| Crystal | System | Theory | Remark | Standard deviation of the initial-state Zr 3d core-level shift across atoms [eV] |
|---|---|---|---|---|
| orthorhombic Hf0.5Zr0.5O2 MIM structure (W(001) electrodes, O excess of 6.0 atoms/nm²) | mean line of the regular Zr atoms 3 to 5.5 Å from the metal in the orthorhombic Hf0.5Zr0.5O2 in a stack | PBEsol on r2SCAN geometries | one small model of the interface; the stack has a lower, rebuilt form | 0.20 |